Computed values

Li2Ti2MoOF14 (I41/a)
functional: r2SCAN+rVV10
modulus of rigidity: 19 GPa
Young's modulus: 48 GPa

rhombohedral Hg2IBr3 (R-3, no. 148)
functional: r2SCAN+rVV10
modulus of rigidity: 2 GPa
Young's modulus: 6 GPa

monoclinic CsBi2CdO6 (P2, no. 3), nonmagnetic calculation
functional: r2SCAN+rVV10
modulus of rigidity: 17.5 GPa
Young's modulus: 46.2 GPa

orthorhombic CsNiVF6 (Imma, no. 74)
functional: r2SCAN+U
modulus of rigidity: 33 GPa
Young's modulus: 83 GPa

tetragonal AlSb2O6 (P42/mnm, no. 136)
functional: DFT-r2SCAN
modulus of rigidity: 65 GPa
Young's modulus: 175 GPa

KHg2TaF6 (Fm-3m)
functional: DFT-r2SCAN
modulus of rigidity: 3 GPa
Young's modulus: 10 GPa

hexagonal Zr2B2P (P-6m2, no. 187)
functional: DFT-r2SCAN
modulus of rigidity: 147 GPa
Young's modulus: 351 GPa

tetragonal ZrSiO (P4/nmm, no. 129)
functional: DFT-r2SCAN
modulus of rigidity: 122 GPa
Young's modulus: 301 GPa